First-principles data

CdAl₂O₄ (P4̄2m, no. 111)
functional: MS2
calculated direct band gap: 2.740 eV

Ag₅InF₈ (I4̄, no. 82)
functional: r2SCAN
calculated direct band gap: 0.705 eV